{"compound": "GeTeSe", "space_group": "P21/m", "system": "at 300 K", "method": "r2SCAN+rVV10", "lattice thermal conductivity [W/(m K)]": 1.6, "isotopically pure lattice thermal conductivity [W/(m K)]": 1.6, "lattice thermal conductivity in 100 nm grains [W/(m K)]": 1.2, "lattice thermal diffusivity [mm²/s]": 1.0, "isochoric heat capacity [MJ/(m³ K)]": 1.49, "heat capacity weighted anharmonic linewidth percent of frequency": 3.0}